DFT results

| compound | symmetry | case | functional | remark | EA [eV] | expt. |
|---|---|---|---|---|---|---|
| wurtzite boron monophosphide | - | (11-20) facet, slab thickness = 7.9 Å | HSEsol | - | 4.34 | - |
| Si2GeSn | R3m | (11-20) surface, 8.2 Å film, hydrogen-capped | DFT (PBEsol) | - | 3.43 | - |
| GaAl3P2Sb2 | R3m | (11-20) surface, 6.2 Å film | DFT (PBE) | - | 4.88 | - |
| 2H-SiGe | - | (11-20) facet, slab thickness 5.9 Å, H-passivated | r2SCAN meta-GGA | - | 2.76 | - |
| BaCd2CTe | P3m1, no. 156 | (11-20) facet, slab thickness = 4.4 Å | DFT (PBE) | - | 2.72 | - |
| alpha-thorium(IV) silicate | - | (110) facet, slab thickness = 7.6 Å | r2SCAN meta-GGA | - | 2.62 | - |
| In5P4As | Imm2 | (100) surface, 4.2 Å film | RPBE | - | 3.21 | - |
| CdHgS2 (cadmium mercury sulfide) | P3m1, no. 156 | (11-20) facet, slab thickness = 4.2 Å | HSE06@PBE | - | 3.84 | - |
| A-type yttrium sesquioxide | - | (0001) facet, slab thickness = 17.3 Å | DFT (PBEsol) | - | 2.13 | Y2O3 (Ia-3): electron affinity 1.84 eV |
| Zn2PbGeO4 | - | freestanding sheet | DFT (PBE) | doubtful | 2.51 | - |
| InGaNAs | - | thin film exposing the (11-20) face, thickness: approx. 7 Å, indexing: ordered cell | DFT (PBE) | - | 4.38 | - |
| WMoTe4 (tungsten molybdenum telluride) | Pmma, no. 51 | freestanding sheet, 1 monolayer | DFT-LDA | - | 3.95 | - |
| magnesium titanium trioxide | - | thin film exposing the (0001) face, t ≈ 9 Å, outermost Ti atoms replaced with Sn | HSE06 hybrid DFT | - | 3.04 | - |
| 1T-stannic selenide | P-3m1, no. 164 | freestanding sheet, 3 ML | PBE+D3 | - | 5.25 | SnSe2 (P-3m1): electron affinity 5.18 eV (n-type) |
| In3Al3SbP2As3 | P31m | (10-10) surface, 18.6 Å film | HSE06@PBE | - | 3.62 | - |
| ZrSiC2 | R3m, no. 160 | (11-20) facet, slab thickness = 8.2 Å | PBE+rVV10L | - | 3.01 | - |
| h-ScN | P63/mmc | (11-20) surface, 5.5 Å film | LAK | - | 2.22 | - |
| Mg2SSe | R3m, no. 160 | (11-20) facet, slab thickness = 8.3 Å | DFT (PBE) | - | 3.34 | - |
| α-CdSO4 | Pmn21 | (100) surface, 13.0 Å film | DFT (PBEsol) | - | 4.68 | - |
| chalcopyrite CuBS2 | - | (110) facet, slab thickness = 5.3 Å | revTPSS | - | 4.44 | - |
| tungsten(IV) sulfide | - | neutral W vacancy (V_W) in a sheet, +1.2% in-plane biaxial strain, 36-atom supercell | DFT (PBEsol) | - | 5.45 | - |
| GaAl4As5 (gallium aluminum arsenide) | Imm2, no. 44 | (100) facet, slab thickness = 4.1 Å | HSE06@PBE | doubtful: the k-points may have missed a band edge, or a crossing of bands | 3.43 | - |
| Hf2ZrS6 (hafnium zirconium sulfide) | - | freestanding sheet | HSEsol | - | 4.99 | - |
| VF4 | - | O substituting for F (1-fold site) in a sheet, 12.5% O | HSE06 hybrid DFT | - | 6.97 | - |